Computed values

formula  space group  functional  result
orthorhombic CsCuPdF₅  Imma, No. 74  HSE06  largest magnitude of the magnetisation integrated over one Cu-centred atomic sphere 0.84 μB
monoclinic Sr₂Ni₂As₂N  C2/m, No. 12  r2SCAN  main component Vzz of the EFG tensor at Sr -2.90 ×10²¹ V/m²; EFG asymmetry (Sr) 0.93; magnitude of e²qQ/h at the Sr site 21.4 MHz; highest-frequency Sr NQR line 3.30 MHz; main component Vzz of the EFG tensor at Ni -2.14 ×10²¹ V/m²; EFG asymmetry (Ni) 0.71
rhombohedral Ba₂NiPo₃O₁₂  R3̄m, No. 166  r2SCAN  abs(m_spin) on Ni (SOC) 1.01 μB
monoclinic AgZnInTe₃  Cm, No. 8  r2SCAN+rVV10 shifted to the HSE06 gap  refractive index extrapolated to infinite wavelength 2.92; electronic dielectric constant 8.54; n at 589 nm 3.28; Δn (long-wavelength limit) 0.069; Δn at 589 nm 0.503; direct absorption onset at α = 1 μm⁻¹ 1.31 eV
BaV2F6  P-31m  r2SCAN+U  average Bader volume of Ba 26.3 Å3; average Bader volume of V 10.4 Å3; average Bader volume of F 16.1 Å3
monoclinic La₃NSe₂  C2/c, No. 15  r2SCAN+rVV10  free-carrier plasma frequency 3.77 eV; root-mean-square Fermi velocity 5.61 ×10⁵ m/s; ρ0λ product 20.3 ×10⁻¹⁶ Ω m²; lowest Drude plasma frequency 2.52 eV; largest principal value of ωp 4.53 eV; product of resistivity and electron mean free path along the most favourable axis 15.4 ×10⁻¹⁶ Ω m²
orthorhombic CoNi₁₄Pt  Amm2, No. 38  r2SCAN  3d orbital population per Co atom (occupied states) 7.7; Co 3d-band center vs. EF (occupied states) -2.95 eV; 3d orbital population per Ni atom (occupied states) 8.8; Ni 3d-band center vs. EF (occupied states) -2.34 eV; 5d orbital population per Pt atom (occupied states) 9.0; Pt 5d-band center vs. EF (occupied states) -4.52 eV
CuNbF6  P-31c  r2SCAN  energy above the convex hull 28 meV/atom; E_coh 4.77 eV atom⁻¹; calculated density 4.13 g cm⁻³
orthorhombic SrAg₆Sn₆  Immm, No. 71  r2SCAN  lightness in the CIE L*a*b* color space 86; a* (CIELAB colour) 0.00; CIELAB b* 1; C* (CIELAB color) 1
Mn2Pt6B  Fm-3m  r2SCAN  mean net atomic charge of Mn from Bader analysis 1.14 e; mean net atomic charge of Pt from Bader analysis -0.47 e; mean net atomic charge of B from Bader analysis 0.53 e
tetragonal NiGeTaO₆  P4₂nm, No. 102  r2SCAN+U  band-gap shift per unit pressure 25.0 meV/GPa; computed ∂Eg/∂(ln V) -5.10 eV; computed rate of change of the minimum vertical gap with the natural logarithm of volume -2.56 eV; log-log slope of magnetic moment versus volume 2.20; bulk modulus B 204 GPa
monoclinic Ba₂Pd₂In₃  C2/m, No. 12  r2SCAN  reflectance (λ = 450 nm) 45 %; reflectance (λ = 550 nm) 55 %; reflectance (λ = 633 nm) 54 %; reflectance (λ = 650 nm) 54 %
hexagonal Hf₃NiRhPdAl₃  P6̄, No. 174  r2SCAN  interband ε2 averaged over 800–2500 nm 27
triclinic MgFe₄(PO₄)₄  P1̄, No. 2  r2SCAN+U  mean net atomic charge of Mg from Bader analysis 1.78 e; mean net atomic charge of Fe from Bader analysis 1.75 e; mean net atomic charge of P from Bader analysis 3.88 e; mean net atomic charge of O from Bader analysis -1.52 e
monoclinic Co₂OF₃  C2/m, No. 12  HSE06  computed band-gap energy 1.89 eV
tetragonal Sn₅As₄S  I4/mmm, No. 139  r2SCAN  spectral width of the indefinite-permittivity range 0.00 eV; interband ε2 averaged over 800–2500 nm 37
cubic Li₄CaCu₃F₁₂  Im3̄, No. 204  r2SCAN  separation between the lowest conduction band and the next one of the same spin 0.00 eV; energy distance to the bottom of the conduction band of opposite spin 3.31 eV; mh* 32 mₑ; density-of-states mass md* for holes 20 mₑ; Nv at 300 K 2.3e+21 per cm³; E(VB) − E(VB−1) in the spin channel of the valence-band maximum 0.00 eV
monoclinic Tl₃Er₂SbS₆  C2/m, No. 12  r2SCAN+rVV10  conduction-band effective mass 0.27 mₑ
orthorhombic EuPdPt  Imma, No. 74  r2SCAN  Fermi-level density of states g(EF) in the presence of SOC 1.20 per eV per atom
rhombohedral Tl₃CeBi₃S₈  R3̄m, No. 166  r2SCAN with spin–orbit coupling  valence-band spin splitting 0.00 meV; spin-splitting coefficient αVB 0.00 eV Å; CB spin splitting 0.00 meV; coefficient α of the linear-in-k spin splitting in the conduction band 0.00 eV Å
monoclinic KTlZrS₃  P2₁/m, No. 11  r2SCAN+rVV10  3p orbital population per S atom (occupied states) 4.8; occupied S 3p band center relative to the valence band maximum -2.35 eV
orthorhombic CsH₂SI  Pmma, No. 51  r2SCAN+rVV10  H–S nearest-neighbor distance 1.36 Å; H–I nearest-neighbor distance 2.73 Å; Cs–S nearest-neighbor distance 3.70 Å
triclinic C₁₂H₈P₈  P1̄, No. 2  r2SCAN+rVV10 shifted to the HSE06 gap  direct absorption onset at α = 1 μm⁻¹ 2.90 eV; computed absorption onset energy minus bandgap 0.06 eV; direct absorption onset at α = 10 μm⁻¹ 3.48 eV; direct optical absorption coefficient α at λ = 589 nm 0.00 per μm; ideal solar conversion efficiency of a 0.5 micron thick PV cell without phonon-assisted absorption 5.6 %
orthorhombic TmRuSi  Pnma, No. 62  r2SCAN  resistivity–mean free path product along the worst axis 28.8 ×10⁻¹⁶ Ω m²
triclinic C₂₇H₂₈AsI₂PPd  P1, No. 1  r2SCAN+rVV10  conduction-band density-of-states effective mass 9.9 mₑ; effective density of states in the conduction band at 300 K 7.8e+20 per cm³; ΔE to next CB 0.70 eV; mh* 5.8 mₑ; density-of-states mass md* for holes 7.4 mₑ; Nv at 300 K 5e+20 per cm³
rhombohedral ordered AgIn₀.₅Ga₀.₅  R3m, No. 160  r2SCAN  lightness in the CIE L*a*b* color space 91; a* (CIELAB colour) 1; CIELAB b* -1; C* (CIELAB color) 2
monoclinic CsCr₂TiO₈  C2/m, No. 12  r2SCAN+U  main component Vzz of the EFG tensor at Cs -3.89 ×10²¹ V/m²; EFG asymmetry (Cs) 0.23; magnitude of e²qQ/h at the Cs site 0.322 MHz; highest-frequency Cs NQR line 0.069 MHz; main component Vzz of the EFG tensor at Cr 1.28 ×10²¹ V/m²; EFG asymmetry (Cr) 0.53
orthorhombic Rb₂MgBrCl₃  Immm, No. 71  r2SCAN  r²SCAN energy gap without spin-orbit interaction 5.27 eV
tetragonal Mn₂Co₂IrPtAl₂  P4̄m2, No. 115  r2SCAN  computed band-gap energy 0.00 eV
ThB2C  R-3m  r2SCAN  absorptive part of the interband relative permittivity at 3 eV 12; absorptive part of the interband relative permittivity at 5 eV 8.5
monoclinic K(NH₃)₂S  C2/c, No. 15  r2SCAN+rVV10  absorptive part of the interband relative permittivity at 0.5 eV 0.01; absorptive part of the interband relative permittivity at 0.75 eV 0.00; absorptive part of the interband relative permittivity at 1 eV 0.00; absorptive part of the interband relative permittivity at 1.25 eV 0.00; absorptive part of the interband relative permittivity at 1.5 eV 0.00; absorptive part of the interband relative permittivity at 2 eV 0.00
monoclinic C₁₀H₁₄  P2₁/c, No. 14  HSE06  computed smallest direct gap 4.94 eV; computed Eg (with SOC) 4.88 eV